HSE06@PBE gives a neutral O interstitial in Ta3SbO10 in Pm (28-atom cell) a calculated largest energy gap near the Fermi level of 3.687 eV and a calculated energy gap between occupied and unoccupied states of 3.687 eV.
PBE+D3(BJ) predicts that As substituting for Se (site 3 of 3) in W3MoSe6Te2 in Pmm2 (1 in 12) (remark: doubtful: the moment doesn't fit the electron count, so bands are partly filled on this k-mesh) has a calculated largest energy gap near the Fermi level of 0.510 eV and a calculated energy gap between occupied and unoccupied states of 0.000 eV.